Calculated properties

formula & symmetry & case & method & remark & substitution energy [eV] \\
\hline
AlGa$_2$P$_3$ & No. 156 & Zn dopant on a Ga site (Zn$_{\mathrm{Ga}}$) (site 2 of 2), 1 out of 8 & PBE & doubtful & 0.97 \\
ZrHf$_5$ & No. 187 & Sc dopant on a Hf site (Sc$_{\mathrm{Hf}}$) (site 2 of 3), 1 out of 20 & r2SCAN & doubtful: it includes the strain energy of another functional's geometry & -0.13 \\
MnB$_2$VO$_6$ & No. 148 & In dopant on a vanadium site (In$_{\mathrm{V}}$), 1 out of 4 & PBE & - & 1.80 \\
VNbS4 & P-6m2 & W substituting for Nb, 1 in 4 & LDA & doubtful: it includes the strain energy of another functional's geometry & 0.50 \\
AlCuSe$_2$ & No. 38 & Si dopant on an Al site (Si$_{\mathrm{Al}}$), 1 out of 9 & PBE+rVV10L & doubtful: it includes the strain energy of another functional's geometry & 1.35 \\
ordered Cd$_{0.5}$Hg$_{0.25}$Zn$_{0.25}$Te & No. 82 & Ga dopant on a Hg site (Ga$_{\mathrm{Hg}}$), 1 out of 4 & PBE & - & 0.24 \\
ordered In$_{0.75}$Al$_{0.25}$N & No. 8 & O dopant on a N site (O$_{\mathrm{N}}$) (site 3 of 4), 1 out of 16 & optB88-vdW & doubtful: it includes the strain energy of another functional's geometry & -2.09 \\
SnGe$_2$C$_3$ & No. 9 & N dopant on a C site (N$_{\mathrm{C}}$) (site 2 of 3), 1 out of 18 & PBEsol & doubtful & -0.28 \\